Simulation summary

Task: estimate the r²SCAN+rVV10 result for a neutral Br-site vacancy in Ca2YAgAsBr5 [No. 156] (Br-rich growth conditions).
Answer: E_form 2.36 eV

Q: What does r²SCAN give for a neutral N vacancy in TaMoN2 [P-6m2] (N-rich)?
A: The E_form is -0.05 eV.

Task: estimate the r²SCAN+rVV10 result for a neutral Sb-site vacancy in Y3SbTe6 [No. 12] (Sb-rich growth conditions).
Answer: E_form 2.11 eV

Task: estimate the r²SCAN result for a neutral Ru-site vacancy in Ta-Ru compound TaRu7 [No. 187] (Ru-rich growth conditions).
Answer: E_form 2.50 eV

Task: estimate the r²SCAN result for a neutral Fe-site vacancy in TiW2MnFe5Al3 [No. 119] (Fe-rich growth conditions).
Answer: E_form 1.65 eV

Task: estimate the r²SCAN result for a neutral N-site vacancy in barium cerium titanium nitride BaCeTiN3 [No. 14] (N-rich growth conditions).
Answer: E_form 4.12 eV

Q: What does r²SCAN give for a neutral O-site vacancy in Ba8ScHf3Ta4O24 [No. 156] (O-rich growth conditions)?
A: The E_form is 6.03 eV.

Task: estimate the r²SCAN result for a neutral Fe-site vacancy in Fe-Ni-Al compound Fe2NiAl3 [No. 10] (Fe-rich growth conditions).
Answer: E_form 0.66 eV

Q: What does r²SCAN give for a neutral Al vacancy in Al16AsP15 [P2/m] (Al-rich)?
A: The E_form is 1.92 eV.

Task: estimate the r²SCAN result for a neutral Sc vacancy in ScPt5 [Cmmm] (Sc-rich).
Answer: E_form 5.15 eV

Q: What does r²SCAN+rVV10 give for a neutral In-site vacancy in InBAs2 [No. 122] (In-rich growth conditions)?
A: The E_form is 3.06 eV.

Task: estimate the r²SCAN result for a neutral O vacancy in Al4As6O21 [P-62c] (O-rich).
Answer: E_form 1.69 eV